Benchmark for YSBr (Pmmn)

Density. Calculations give 3.82 g/cm³ with r²SCAN+rVV10, 3.98 g/cm³ with HSE06+D3, 3.74 g/cm³ with r²SCAN+D4, 3.59 g/cm³ with r2SCAN, 3.79 g/cm³ with rev-vdW-DF2, 3.803 g/cm³ with rVV10 and 3.84 g/cm³ with optB86b-vdW. Measurements give 3.79 g/cm³ (FeOCl type, X-ray density).